Formula  Symmetry  Case  Functional  Remark  Result
WBr5 + Si2H6 → W(SiH3)Br4 + SiH3Br silylation transition state in the gas phase  -  on the doublet potential energy surface  ωB97X-D3(BJ)  -  magnitude of the imaginary frequency 47 cm-1; W-Si distance (additional bond between the two reactants) 2.83 Å; W-Si Mayer bond order (additional bond between the two reactants) 0.44; Br-Si distance (additional bond between the two reactants) 2.91 Å; total Hirshfeld charge on the first reactant's atoms 0.05 e; net spin population on the first reactant's atoms 0.86
CH2CHCC adsorbed on Mo(110)  -  -  RPBE//rev-vdW-DF2  the same calculation in rev-vdW-DF2 missed its lab check  formation energy (against CH4(g) and H2(g)) 4.13 eV
amorphous In-Ga-Zn oxide (In:Ga:Zn = 3:1:1)  -  Ga atom (bonded to 4 O; to 5 O without the defect; 2.42 Å from the defect) at an O vacancy (charge 0; the missing O was bonded to 1 In and 2 Ga; nearest metals Ga at 1.6 Å, In at 1.7 Å, Ga at 2.4 Å, Zn at 2.6 Å and In at 3.4 Å)  HSE06 on r2SCAN geometries  such values missed their lab check; a learned potential made the glass  quadrupole coupling C_Q of ⁷¹Ga -12.3 MHz
Bi-doped 3C-SiC (F-43m) with 3.7% of the C sites substituted (1.8×10²¹ cm⁻³)  -  neutral dopants in a periodic supercell, undoped r2SCAN lattice parameters, without SOC  TASK on r2SCAN geometries  not checked against measurements  dopant scattering potential for electrons (rms matrix element times cell volume, between states 0.96 Å⁻¹ apart and 0.89 eV from the band edge) 170 eV Å³
low-density a-InGaZnO4 (ρ = 5.53 g/cm³)  -  O atom (bonded to 3 In and 1 Zn; 3.40 Å from the defect) at an O vacancy (charge 0; the missing O was bonded to 3 In and 1 Ga; nearest metals In at 1.7 Å, Ga at 1.8 Å, In at 2.4 Å, In at 2.6 Å and Zn at 3.3 Å)  LAK on r2SCAN geometries  such values missed their lab check; a learned potential made the glass  quadrupole coupling C_Q of ¹⁷O -1.34 MHz
gas-phase reaction Pt(tfac)2 → Pt(tfac) + tfac  -  tfac: trifluoroacetylacetonato  a collision-limit estimate on ωB97M(2)//PBE0-D3(BJ)  not checked against measurements  log10 of an upper bound on the high-pressure rate constant in s⁻¹ (200 °C) -31.0; log10 of an upper bound on the high-pressure rate constant in s⁻¹ (300 °C) -21.7; log10 of an upper bound on the high-pressure rate constant in s⁻¹ (400 °C) -15.1
slab model of the orthorhombic Pca21 HfO2 (110) surface (free-standing, 8 cation layers)  -  polar axis: c, surface substitution: one O by 2 F, substitutions per face: 3, cell area: 36 Å²  r2SCAN+rVV10  not checked against measurements; it may have no barrier to the lower form; only metastable  surface stress along the cell's 5.04 Å edge (positive if tensile) -1.14 N/m; surface stress perpendicular to the cell's 5.04 Å edge (positive if tensile) -2.00 N/m; magnitude of the shear surface stress along the cell's 5.04 Å edge 0.01 N/m
CH2NH2* → CH2NH* + H* on Ni(111)  -  -  harmonic transition-state theory on rev-vdW-DF2  this method missed its lab check on barriers  log10 of the forward rate constant in s⁻¹ (200 °C) 3.9; log10 of the forward rate constant in s⁻¹ (300 °C) 5.6; log10 of the forward rate constant in s⁻¹ (400 °C) 6.8; log10 of the backward rate constant in s⁻¹ (300 °C, per site at unit coverages) 4.5
wurtzite Al0.75Sc0.25N with B on 8.33% of the cation sites  -  (0001) film at -2% biaxial strain, one quasi-random Al32Sc12B4N48 cell, uniform polarization reversal through the layered hexagonal structure  r2SCAN+rVV10  this method missed its lab check; real films switch at far lower fields  intrinsic coercive field from the path's steepest slope (forward) 28.9 MV/cm; intrinsic coercive field from the path's steepest slope (backward) 26.2 MV/cm
ordered Ge0.25Si0.75  P-4m2, no. 115  point defect Er_Si, ordered alloy, host site 2g (neighbors: 2 × Si, 2 × Ge, ⟨d⟩ = 2.38 Å)  DD-RSH-CAM  a charge may not be stable; this method missed its lab check; 4f levels left out  transition level above valence band (+1/0) 0.24 eV; transition level below conduction band (+1/0) 0.65 eV; transition level above valence band (0/-1) 0.25 eV; transition level below conduction band (0/-1) 0.64 eV
zincblende Si0.5Ge0.5  -  (P_Si + V_Si) complex, an ordered alloy, charge 0, spin 1/2, about C1 symmetry, nucleus: P with 4 Ge at 2.38 to 2.44 Å, part of the defect, 4.58 Å from the atom with the most spin  HSE06  the ground state is unsure; the isotropic part lacks core polarization  isotropic ³¹P hyperfine coupling a 4.97 MHz; axial ³¹P hyperfine coupling b (A∥ = a + 2b) 0.88 MHz
organosilicate glass (SiCOH) with 25% of its bridges as Si-CH2-Si (Si32C16O48H32 model)  -  reaction Si-O + HBr → Si-Br + H-O of one molecule with one Si-O bond, one site picked for a low-lying TS, d(Si–O) = 1.63 Å, ∠Si–O–Si = 130°, attacked Si bound to 3 O + 1 C, leaving O to 2 Si  r2SCAN+rVV10  the glass is a bond-switching model; the attacked bond doesn't fully break  zero-point correction to the reaction energy (from the free gas and the empty glass) 0.14 eV
O-terminated TiN(111) with 1 ML O on the sites of the next N layer and H on 1/3 of the O atoms  -  reaction O-H* + HfCp2Me2 → O-Hf(C5H5)Me2* + CpH (HfCp2Me2 = bis(cyclopentadienyl)dimethylhafnium), 0.93 nm² supercell  RPBE//r2SCAN+rVV10  r2SCAN+rVV10 missed its lab check on barriers; a lower path may exist; a structure isn't fully relaxed; crowded by its periodic images; the path was followed in a higher electronic state; the saddle may be that of another motion  activation barrier (from the adsorbed state) 1.95 eV; transition-state energy (relative to the separated reactants) 2.22 eV
a-In-Ga-O (cation ratio In:Ga = 2:1)  -  In atom (bonded to 6 O; to 5 O without the defect; 3.36 Å from the defect) at an O vacancy (charge 0; the missing O was bonded to 1 In and 2 Ga; nearest metals In at 1.7 Å, Ga at 1.8 Å, Ga at 2.5 Å, Ga at 3.3 Å and In at 3.4 Å)  HSE06 on r2SCAN geometries  such values missed their lab check, which had only other elements; a learned potential made the glass; includes a lasting rearrangement of the glass  quadrupole coupling C_Q of ¹¹⁵In -252 MHz
e + ZrHF3 → F + ZrHF2+ + 2e (dissociative ionization, gas phase)  -  -  PBE0-D3(BJ)//ωB97X-D3(BJ)  not checked against measurements  thermochemical threshold energy at 0 K 14.41 eV
hexagonal La2O3  P-3m1, no. 164  point defect V_O, O sublattice position coordinated by 6 La atoms, mean separation 2.73 Å, total spin magnetization 0 μB (charge state 0), 1 μB (charge state -1)  r²SCAN  one charge is never the lowest (negative U); one charge would lose its carrier to a band; the host also self-traps holes; such energies were too low in their lab check  vertical emission energy if radiative (hole capture at charge -1) 3.44 eV
InN  P63mc, no. 186  zirconium on an indium site at an I2-type (0001) stacking fault, charge state +1  r²SCAN  -  Bader charge of Zr (on the site nearest the fault plane) 2.30 e; distance from Zr to its nearest atom (on the site nearest the fault plane) 2.089 Å; Bader charge of Zr (far from the fault) 2.31 e; distance from Zr to its nearest atom (far from the fault) 2.083 Å
a Si dangling bond (backed by two Ge and one O) near the interface of HfO2/SiO2 on Si0.75Ge0.25(001) strained to Si  -  0.4 Å into the Si0.75Ge0.25 from interface 4, the lower (001) face of Si0.75Ge0.25 against SiO2  HSE06  one site in one model; shallow levels aren't counted  stable charge with the Fermi level at the VBM of Si0.75Ge0.25 0.00 e; stable charge with the Fermi level at the CBM of Si0.75Ge0.25 -1 e
the gas-phase ion-pair formation e⁻ + AuMe(NH3) → AuMe⁻ + NH3⁺ + e⁻  -  -  B2GP-PLYP-D3(BJ)//ωB97X-D3(BJ)  not checked against measurements  thermochemical threshold energy at 0 K 10.75 eV
an isolated pair of neutral He and Si atoms  -  lowest electronic state found, relative to the separate atoms  scalar-relativistic LDA  not checked against measurements  interaction energy (1.2 Å apart) 3.129 eV; interaction energy (1.3 Å apart) 1.954 eV; interaction energy (1.4 Å apart) 1.229 eV; interaction energy (1.5 Å apart) 0.769 eV; interaction energy (1.6 Å apart) 0.471 eV; interaction energy (1.8 Å apart) 0.142 eV
antipolar orthorhombic (Pbca) Hf0.5Zr0.5O2 with Ca on 3.12% of the cation sites and compensating vacancies on 1.56% of the O sites  -  clamped to the polar phase's (001) plane at -3% biaxial strain, in its own lowest orientation, one quasi-random Zr16Hf15CaO63 cell  r2SCAN+rVV10  -  volume per cation site 33.01 Å³; mean in-plane stress (positive if tensile) -4.1 GPa
P4mm polymorph of BaTiO3 in the bulk  -  lattice relaxed to vanishing stress  HSE06 on r2SCAN+rVV10 geometries  not checked against measurements  calculated band gap 3.33 eV
wurtzite AlN in which Mg replaces 12.5% of the cations and 4.17% of the N sites are left vacant for charge compensation  -  fully relaxed, single Al42Mg6N46 SQS  PBEsol  the same calculation in r2SCAN+rVV10 missed its lab check  optical permittivity perpendicular to c 4.94; optical permittivity along c 5.33
silyl-transfer reaction TaI5 + SiH2Cl2 → Ta(SiHCl2)I4 + HI in the gas phase  -  -  transition-state theory with Eckart tunneling on ωB97M-V//ωB97X-D3(BJ)  not checked against measurements  log10 of the reaction probability per collision (100 °C, high-pressure limit) -21.2; log10 of the reaction probability per collision (200 °C, high-pressure limit) -18.0; log10 of the reaction probability per collision (300 °C, high-pressure limit) -15.9; log10 of the reaction probability per collision (400 °C, high-pressure limit) -14.5